First-principles data

## amorphous In-Ga-Zn oxide (In:Ga:Zn = 4:1:1), O atom (bonded to 2 In and 1 Ga; 3.93 Å from the defect) at interstitial H (charge -1; as H on metal; nearest metals Ga at 1.6 Å, In at 2.8 Å, In at 3.1 Å, In at 3.3 Å and Ga at 3.3 Å)
HSE06 on r2SCAN geometries results
remark: such values missed their lab check; a learned potential made the glass; usually not the lowest form at this charge
oxygen-17 quadrupolar coupling C_Q: 3.82 MHz

## a-InGaZnO (In:Ga:Zn = 5:1:6), O atom (bonded to 3 In and 1 Zn; 3.90 Å from the defect) at an O vacancy holding one H (charge +1; as H on metal; the missing O was bonded to 4 Zn; nearest metals Zn at 1.9 Å, Zn at 1.9 Å, Zn at 1.9 Å, Zn at 2.2 Å and Ga at 3.4 Å)
LAK on r2SCAN geometries results
remark: such values missed their lab check; a learned potential made the glass
oxygen-17 quadrupolar coupling C_Q: 1.76 MHz

## a-InGaZnO (In:Ga:Zn = 1:2:1), O atom (bonded to 1 Ga and 2 Zn at 1.82 to 1.93 Å) (the lower in coupling of 2 such), quenched structure 6, no defects
r²SCAN results
remark: such values missed their lab check; a learned potential made the glass
oxygen-17 quadrupolar coupling C_Q: 4.83 MHz
η (EFG): 0.55

## amorphous Ga-Zn oxide (Ga:Zn = 2:1), O atom (neighbours Ga at 1.81 Å (which has 4 O), Ga at 1.90 Å (3 O), Zn at 1.90 Å (4 O); 2.82 Å from the defect) at an O vacancy holding one H (charge -1; as H on metal; the missing O was bonded to 2 Ga and 1 Zn; nearest metals Ga at 1.6 Å, Zn at 1.8 Å, Ga at 3.1 Å, Zn at 3.4 Å and Ga at 3.5 Å)
HSE06 on r2SCAN geometries results
remark: such values missed their lab check; a learned potential made the glass; metals trap two of the electrons
oxygen-17 quadrupolar coupling C_Q: 5.61 MHz
η (EFG): 0.10

## a-InGaZnO (In:Ga:Zn = 1:4:1), O atom (bonded to 1 In, 2 Ga and 1 Zn; 3.81 Å from the defect) at interstitial H (charge +1; as a hydroxyl; nearest metals Ga at 2.5 Å, Ga at 2.6 Å, Ga at 2.6 Å, Ga at 3.1 Å and Ga at 3.2 Å)
HSE06 on r2SCAN geometries results
remark: such values missed their lab check; a learned potential made the glass
oxygen-17 quadrupolar coupling C_Q: 2.33 MHz

## a-InGaZnO₄ (low density, 5.53 g/cc), O atom (bonded to 1 In and 2 Ga; 3.87 Å from the defect) at an O vacancy holding one H (charge -1; as H on metal; the missing O was bonded to 3 In and 1 Zn; nearest metals Zn at 2.1 Å, In at 2.3 Å, In at 2.5 Å, In at 2.5 Å and In at 2.8 Å)
LAK on r2SCAN geometries results
remark: such values missed their lab check; a learned potential made the glass; it may ionize in a larger cell; metals trap two of the electrons, and in HSE06 such forms are almost never as stable as charge +1
oxygen-17 quadrupolar coupling C_Q: 5.06 MHz

## a-InGaO (In:Ga = 2:1), O atom (neighbours Ga at 1.84 Å (which has 4 O), In at 2.19 Å (5 O), In at 2.44 Å (5 O), In at 2.44 Å (6 O); 2.33 Å from the defect) at an O vacancy (charge 0; the missing O was bonded to 2 In and 2 Ga; nearest metals Ga at 1.6 Å, In at 2.1 Å, Ga at 2.2 Å, In at 2.4 Å and Ga at 3.4 Å)
LAK on r2SCAN geometries results
remark: such values missed their lab check; a learned potential made the glass; the structure isn't a minimum in HSE06; the sign means little, as η is near 1
oxygen-17 quadrupolar coupling C_Q: -2.58 MHz
η (EFG): 0.98

## a-InGaZnO (In:Ga:Zn = 5:1:3), O atom (bonded to 3 In and 1 Zn at 1.98 to 2.41 Å), quenched structure 5, no defects
HSE06 on r2SCAN geometries results
remark: such values missed their lab check; a learned potential made the glass
oxygen-17 quadrupolar coupling C_Q: 2.76 MHz

## a-InZnO (In:Zn = 2:1), O atom (bonded to 4 Zn at 1.94 to 2.01 Å), quenched structure 3, no defects
HSE06 on r2SCAN geometries results
remark: such values missed their lab check; a learned potential made the glass
oxygen-17 quadrupolar coupling C_Q: -2.17 MHz

## a-InGaZnO (In:Ga:Zn = 3:1:1), O atom (bonded to 1 In, 1 Ga and 2 Zn; 2.75 Å from the defect) at an O vacancy with one H 2.7 Å away (charge -1; as H on metal; the missing O was bonded to 2 In and 1 Ga; the metals nearest to the vacant site are In at 1.5 Å, Ga at 1.7 Å, In at 2.9 Å, Zn at 3.2 Å and In at 3.3 Å)
LAK on r2SCAN geometries results
remark: such values missed their lab check; a learned potential made the glass; metals trap two of the electrons, and in HSE06 such forms are almost never as stable as charge +1; includes a lasting rearrangement of the glass
oxygen-17 quadrupolar coupling C_Q: 2.98 MHz

## a-InGaZnO (In:Ga:Zn = 2:1:3), O atom (bonded to 2 In and 2 Zn at 1.98 to 2.35 Å), quenched structure 7, no defects
HSE06 on r2SCAN geometries results
remark: such values missed their lab check; a learned potential made the glass
oxygen-17 quadrupolar coupling C_Q: 2.34 MHz

## a-GaZnO (Ga:Zn = 1:5), O atom (bonded to 1 Ga and 2 Zn; 2.91 Å from the defect) at an O vacancy holding one H (charge +1; as H on metal; the missing O was bonded to 1 Ga and 3 Zn; nearest metals Ga at 1.8 Å, Zn at 2.0 Å, Zn at 2.5 Å, Zn at 2.7 Å and Ga at 3.2 Å)
r²SCAN results
remark: such values missed their lab check; a learned potential made the glass
oxygen-17 quadrupolar coupling C_Q: 4.03 MHz
η (EFG): 0.56

## a-InGaO (In:Ga = 3:1), O atom (bonded to 3 In; to 4 In without the defect; 3.25 Å from the defect) at interstitial H (charge +1; as a hydroxyl; nearest metals In at 2.7 Å, In at 2.7 Å, In at 2.8 Å, Ga at 3.1 Å and In at 3.5 Å)
r²SCAN results
remark: such values missed their lab check; a learned potential made the glass
oxygen-17 quadrupolar coupling C_Q: 4.09 MHz
η (EFG): 0.21

## a-InGaO (In:Ga = 1:5), O atom (bonded to 3 Ga; 2.83 Å from the defect) at an O vacancy (charge +2; the missing O was bonded to 3 Ga; nearest metals Ga at 1.8 Å, Ga at 1.9 Å, Ga at 3.3 Å, Ga at 3.5 Å and Ga at 3.6 Å)
HSE06 on r2SCAN geometries results
remark: such values missed their lab check; a learned potential made the glass; includes a lasting rearrangement of the glass
oxygen-17 quadrupolar coupling C_Q: 5.00 MHz

## a-InGaZnO (In:Ga:Zn = 3:1:2), O atom (bonded to 3 In and 1 Zn; 2.77 Å from the defect) at an O vacancy (charge +2; the missing O was bonded to 4 In; nearest metals In at 2.3 Å, In at 2.4 Å, In at 2.5 Å, In at 2.6 Å and Ga at 3.5 Å)
HSE06 on r2SCAN geometries results
remark: such values missed their lab check; a learned potential made the glass
oxygen-17 quadrupolar coupling C_Q: 3.88 MHz

## a-InGaZnO (In:Ga:Zn = 1:3:6), O atom (of a hydroxyl; neighbours Zn at 2.02 Å (which has 4 O), Zn at 2.08 Å (4 O), In at 2.46 Å (5 O); H at 0.989 Å; 0.99 Å from the defect) at interstitial H (charge +1; as a hydroxyl; nearest metals Zn at 2.2 Å, Zn at 2.4 Å, Ga at 2.4 Å, In at 2.7 Å and Zn at 2.8 Å)
LAK on r2SCAN geometries results
remark: such values missed their lab check; a learned potential made the glass
oxygen-17 quadrupolar coupling C_Q: -4.19 MHz
η (EFG): 0.53

## amorphous In-Zn oxide (In:Zn = 5:1), O atom (bonded to 2 In and 2 Zn; 3.28 Å from the defect) at an O vacancy holding one H (charge +1; as H on metal; the missing O was bonded to 3 In; nearest metals In at 1.9 Å, In at 2.0 Å, In at 2.1 Å, Zn at 3.5 Å and In at 3.5 Å)
HSE06 on r2SCAN geometries results
remark: such values missed their lab check; a learned potential made the glass
oxygen-17 quadrupolar coupling C_Q: 2.30 MHz

## a-GaZnO (Ga:Zn = 1:1), O atom (bonded to 2 Ga and 1 Zn; 2.74 Å from the defect) at interstitial H (charge +1; as a hydroxyl; nearest metals Ga at 2.4 Å, Zn at 2.4 Å, Ga at 3.0 Å, Zn at 3.1 Å and Zn at 3.5 Å)
HSE06 on r2SCAN geometries results
remark: such values missed their lab check; a learned potential made the glass
oxygen-17 quadrupolar coupling C_Q: 3.59 MHz

## a-InGaZnO (In:Ga:Zn = 3:2:1), O atom (bonded to 3 In and 1 Ga; 2.83 Å from the defect) at interstitial H (charge -1; as a hydroxyl; nearest metals In at 2.6 Å, Zn at 2.6 Å, In at 2.7 Å, Ga at 2.8 Å and Ga at 3.0 Å)
r²SCAN results
remark: such values missed their lab check; a learned potential made the glass; it may ionize in a larger cell; metals trap two of the electrons, and in HSE06 such forms are almost never as stable as charge +1; the sign means little, as η is near 1
oxygen-17 quadrupolar coupling C_Q: -3.58 MHz
η (EFG): 0.93

## amorphous In-Zn oxide (In:Zn = 1:1), O atom (bonded to 1 In and 3 Zn; 3.35 Å from the defect) at an O vacancy (charge 0; the missing O was bonded to 1 In and 2 Zn; nearest metals Zn at 1.7 Å, In at 1.8 Å, Zn at 2.3 Å, Zn at 3.4 Å and Zn at 3.5 Å)
HSE06 on r2SCAN geometries results
remark: such values missed their lab check; a learned potential made the glass; the structure isn't a minimum in HSE06
oxygen-17 quadrupolar coupling C_Q: -1.73 MHz

## amorphous In-Ga-Zn oxide (In:Ga:Zn = 10:1:1), O atom (bonded to 3 In; to 4 In without the defect; 3.04 Å from the defect) at an O vacancy holding one H (charge +1; as H on metal; the missing O was bonded to 3 In and 1 Ga; nearest metals Ga at 1.9 Å, In at 2.3 Å, In at 2.5 Å, In at 2.8 Å and In at 3.5 Å)
r²SCAN results
remark: such values missed their lab check; a learned potential made the glass
oxygen-17 quadrupolar coupling C_Q: 3.44 MHz
η (EFG): 0.81

## amorphous In-Zn oxide (In:Zn = 1:2), O atom (bonded to 4 Zn; to 5 Zn without the defect; 3.43 Å from the defect) at interstitial H (charge -1; as a hydroxyl; nearest metals Zn at 2.2 Å, Zn at 2.4 Å, Zn at 2.5 Å, Zn at 2.5 Å and Zn at 2.6 Å)
r²SCAN results
remark: such values missed their lab check; a learned potential made the glass; it may ionize in a larger cell; metals trap two of the electrons, and in HSE06 such forms are almost never as stable as charge +1; includes a lasting rearrangement of the glass
oxygen-17 quadrupolar coupling C_Q: -2.53 MHz
η (EFG): 0.43

## a-GaZnO (Ga:Zn = 1:2), O atom (bonded to 1 Ga and 3 Zn; 3.98 Å from the defect) at interstitial H (charge -1; as a hydroxyl; nearest metals Zn at 2.2 Å, Zn at 2.4 Å, Zn at 2.4 Å, Zn at 2.4 Å and Zn at 2.7 Å)
LAK on r2SCAN geometries results
remark: such values missed their lab check; a learned potential made the glass; metals trap two of the electrons, and in HSE06 such forms are almost never as stable as charge +1; includes a lasting rearrangement of the glass
oxygen-17 quadrupolar coupling C_Q: -2.97 MHz

## a-InGaO (In:Ga = 1:1), O atom (bonded to 1 In and 2 Ga; 3.47 Å from the defect) at interstitial H (charge -1; as a hydroxyl; nearest metals Ga at 2.4 Å, In at 2.5 Å, In at 2.6 Å, Ga at 2.6 Å and Ga at 2.8 Å)
r²SCAN results
remark: such values missed their lab check; a learned potential made the glass; it may ionize in a larger cell; metals trap two of the electrons, and in HSE06 such forms are almost never as stable as charge +1; includes a lasting rearrangement of the glass
oxygen-17 quadrupolar coupling C_Q: 4.87 MHz
η (EFG): 0.25